PtPdNi2 in R3m, (11-20) surface, 4.0 Å film by DFT-HSE06 (remark: doubtful: it includes the strain energy of another functional's geometry) => surface energy γ 1.76 J/m2
K2PdS2 (potassium palladium sulfide) in Immm, (100) surface plane, 7.2 Å slab by MACE-MPA-0 (machine-learned potential) => surface energy γ 0.63 J/m2
Nb2C (niobium carbide), thin (010)-oriented layer, about 8 Å thick, with titanium in place of the outermost niobium by DFT-PBEsol => density of electronic states g(E) within roughly 0.2 eV on either side of the Fermi level 0.741 states/eV per atom
(110)-oriented CHf2N2Nb surface in I4mm, 9.0 Å slab by MACE-MPA-0 (machine-learned potential) => surface energy γ 1.52 J/m2
NSi3Ta5 in P6_3/mcm, neutral vacancy on the Si sublattice, simulation box of 36 atoms by DFT-PBEsol => density of electronic states g(E) within roughly 0.4 eV on either side of the Fermi level 0.420 states/eV per atom
RbKSr2I6 (rubidium potassium strontium iodide) in R3, substitutional Te on the I site (site 1 of 2), 1 out of 18 by DFT-HSE06 => ΔE_sub 2.25 eV
Gd2O7Si2 in P2_1/c by PBEsol+SOC => highest spin magnetic moment among all atomic sites 6.742 μ_B, magnitude of the largest atomic orbital magnetic moment 0.015 μ_B
Ba2LaFeO6 in Fm-3m, neutral O interstitial, 30-atom cell by r2SCAN+rVV10 (remark: not the ground state) => cell spin magnetic moment 9 μ_B, highest spin magnetic moment among all atomic sites 2.546 μ_B